SnZnO2 (space group P-1), (001) surface, 13.3 Å film
functional: GGA-PBEsol
average nearest-neighbor distance ⟨dNN⟩: 1.988 Å
film thickness t from the outermost nuclear positions: 12.69 Å
shortest interatomic distance: 1.910 Å

(10-10)-oriented Ga3ZnSc3Ge2 surface (space group P-62m, no. 189), 5.9 Å slab
functional: GGA-PBEsol
surface energy γ: 1.16 J m⁻²

Cu3P2O8 (space group R3), neutral P vacancy (site 1 of 2), 26-atom cell
functional: r²SCAN
remark: not the ground state
average outward displacement of the defect's nearest neighbors: -0.308 Å
maximum atomic displacement in the host lattice: 1.487 Å

Sn4AuNi2 (space group R-3m, no. 166), neutral Sn on the Ni site, 28-atom supercell
functional: r²SCAN
electronic density of states near the Fermi level (within about 0.4 eV): 0.354 states/eV per atom

HgCd5S2Se4 (space group P3, no. 143), Sb dopant on a S site (next to 3 Cd and 1 Hg), doped with 16.7% antimony
functional: r²SCAN
a-axis lattice constant: 7.444 Å
unit-cell parameter c: 7.064 Å
doped-site bond distance d_avg, averaged over the 4 nearest neighbours: 2.753 Å
relative variation of the volume per atom: 1.731 %

CdSbO2F (space group P21/m, no. 11), 2D form, 1L
functional: LDA
valence band maximum below the vacuum level: 6.27 eV

TaAu5 (space group Amm2), Hf substituting for Ta, 1 in 6
functional: r²SCAN
electronic density of states near the Fermi level (within about 0.4 eV): 0.478 states/eV per atom

LaMg5Sr4 (space group P4/mmm, no. 123)
functional: MS-B86bl
electronic density of states near the Fermi level (within about 0.2 eV): 0.949 states/eV per atom

CaHfO3 (space group Imma), neutral Ca vacancy, 30-atom cell, from the pure elements
functional: vdW-DF
remark: doubtful: it includes the strain energy of another functional's geometry
energy of formation: 9.20 eV

(100)-oriented InPd2Th2 surface (space group P4/mbm, no. 127), 7.8 Å slab
functional: HSE03
calculated band gap: 0.00 eV

Cu3Pd3Mg2 (space group Pmmm, no. 47), Ag dopant on a Cu site (next to 4 Cu, 4 Mg and 4 Pd), substitution level 1/12
functional: r²SCAN
electronic density of states near the Fermi level (within about 0.4 eV): 0.233 states/eV per atom

HfTeSe4, Br dopant on a Se site (next to 2 Hf and 1 Te) in a sheet, substitution level 1/24
functional: HSE06
calculated largest eigenvalue gap in the neighborhood of the Fermi level: 1.366 eV
calculated E_LUMO − E_HOMO: 0.000 eV

InAlPSb (space group P3m1), Bi substituting for Sb, 5.56% Bi
functional: GGA-PBEsol
electronic density of states near the Fermi level (within about 0.4 eV): 0.140 states/eV per atom

1T-PtSe2 (space group P-3m1, no. 164), Pb dopant on a Pt site, substitution level 1/9
functional: v2-sregTM
electronic density of states near the Fermi level (within about 0.4 eV): 0.146 states/eV per atom

SrCu3, (11-20) film, about 10 Å thick, with Ag for the outermost Cu
functional: GGA-PBEsol
calculated band gap: 0.00 eV

cubic Ti2C
functional: r²SCAN
electronic density of states near the Fermi level (within about 0.4 eV): 0.496 states/eV per atom

Ga3Fe (space group P42/mnm, no. 136), Zr dopant on a Ga site (2-fold site), substitution level 1/24
functional: LDA
remark: doubtful: it includes the strain energy of another functional's geometry
substitution energy E_sub: 0.58 eV

KNaLi4Ag2I8 (space group Cm)
functional: HSE06
E_f: -1.20 eV atom⁻¹

Ag2GaAlO4 (space group I-4)
functional: GGA-PBEsol
remark: doubtful: the cell is unstable against strain in DFT
elastic constant C11: 138.3 GPa
elastic constant C12: 139.2 GPa
elastic constant C13: 108.5 GPa
elastic constant C33: 128.5 GPa
elastic constant C44: -8.39 GPa

(010)-oriented SiC surface (space group Amm2, no. 38), 12.6 Å slab
functional: HSE06
remark: doubtful: it includes the strain energy of another functional's geometry
surface energy γ: 2.62 J m⁻²
measured: SiC (hexagonal, P63mc): mean surface energy = 3 J/m²

ScY3O6 (space group R-3, no. 148), K dopant on a Sc site (site 1 of 2), substitution level 1/4
functional: r²SCAN
total spin magnetic moment of the cell: 2 Bohr magnetons
largest atomic spin magnetic moment: 0.226 Bohr magnetons

GaPtSr (space group P63/mmc, no. 194), Cd dopant on a Ga site, substitution level 1/8
functional: HISS
electronic density of states near the Fermi level (within about 0.4 eV): 0.452 states/eV per atom

Ti4CuZn (space group P4/mmm)
functional: LDA
remark: doubtful: it includes the strain energy of another functional's geometry
E_f: -0.14 eV atom⁻¹

Zn4CdSSe4 (space group I-4m2, no. 119)
functional: r²SCAN
hole effective mass (harmonic mean over directions): 0.313 mₑ